SnGeSTe (Cm) by DFT-HSE06 → formation energy from the elements -0.2 eV/atom
AgInCl4 (I-4), at 6 GPa by AK13 → calculated band gap E_g 3.4 eV
Ba1 Ir1 O6 Si1 (P312) by DFT-PBEsol → calculated band gap E_g 0.0 eV
BeZnS2 (I-42d) by SG4 → hole effective mass (harmonic mean over directions) 0.601 m_0, G_Hill 46.92 GPa, Young's modulus (Voigt–Reuss–Hill average) 119.5 GPa, stiffness matrix element C11 132.2 GPa, stiffness matrix element C12 67.73 GPa